Q: What does r2SCAN+rVV10 give for a surface O atom (bonded to Zn and 2 Ga, and to Zr of the adsorbate; 0.5 Å below the adsorbate-free surface's top heavy atom) beside the adsorbed product of the step O-H* + O-Zr(C5H5)(NMe2)2* → (O)2Zr(C5H5)(NMe2)* + HNMe2 (earlier: ZrCp(NMe2)3 binds at O-H and loses NMe2 as HNMe2) on amorphous InGaZnO4 with 6.9 OH per nm² (coverage 0.86 per nm²) (remark: one small patch, and a learned potential made the glass; the surface is metastable, as it has a lower form; the product may have lower forms)?
A: The bond length O-Zn is 1.95 Å, the shortest bond length O-Ga is 1.97 Å, the longest bond length O-Ga is 2.11 Å and the bond length O-Zr (to the adsorbate) is 2.27 Å.